Calculated properties

At the PBEsol level, Zn₂MgS₃ [P3m1] shows a bulk modulus of 71 GPa.
At the PET-OMat-S (machine-learned potential) level, Zr2AgNi [P4/mmm] shows a bulk modulus of 110 GPa.
At the PBE level, GaBi [P4/mmm] shows a bulk modulus of 42 GPa.
According to PBE+D3(BJ), Pb₄C₃Ge [P4̄3m] has a bulk modulus of 60 GPa.